Simulation summary

Crystal & Symmetry & System & Functional & Remark & Result \\
\hline
ScGe2SbTe5 & P3m1 & -3% biaxial strain in the (0001) plane & LDA & doubtful: the gap is so narrow that the bands may be crossed or inverted & calculated band gap 0.03 eV \\
orthorhombic Fe₂CoPt & Amm2 & - & PBE & - & volume 12.8 Å³/atom \\
monoclinic ordered Sc₀.₆₂₅Al₀.₁₂₅In₀.₂₅N & P2 & (001) in-plane biaxial strain of -0.75% & PBEsol & - & calculated smallest direct gap 1.254 eV \\
Mg3ZnO4 & Pm-3m & +2.4% uniaxial strain along [111] & LDA+U & - & volume 9.3 Å³/atom \\
monoclinic ordered Ga₀.₅Al₀.₅Sb & Cm & +1.6% [001] uniaxial strain, lateral dimensions fixed & LDA & doubtful: the gap is so narrow that the bands may be inverted & hole mass (harmonic mean over directions) 0.103 m_e \\
tetragonal AuGaGeSe₄ & I4̄ & - & PBE & - & bulk modulus 33 GPa \\
triclinic GaSiGe₂ & P1 & ordered P1 structure with 62% unlike-atom pairs & LDA & - & energy relative to the P2 order -1.915 meV/atom \\
trigonal Ge₂As₂Te₅ & P3̄m1 & uniaxially strained by +3% along [112̄0] & rev-vdW-DF2 & - & volume 27.9 Å³/atom \\
antiperovskite Mn₃GaC & Pm3̄m & NSP calculation & PBE & doubtful: it includes the strain energy of another functional's geometry & energy relative to the ferromagnetic start 168.5 meV per Mn atom \\
monoclinic ordered Ga₀.₈Al₀.₂As & Cm & - & PET-OMat-S+D3(BJ) (machine-learned potential) & - & volume 22.9 Å³/atom \\
tetragonal Fe₆CoNi₅ & P4/mmm & (001) in-plane biaxial strain of +2% & PBEsol & doubtful & energy relative to the unstrained cell 5.228 meV/atom \\
orthorhombic SrRuO₃ & - & uniaxially strained by -2% along [001] & SevenNet-l3i5 (machine-learned potential) & - & energy relative to the unstrained cell 2.038 meV/atom; uniaxial stress, positive in tension -2.545 GPa \\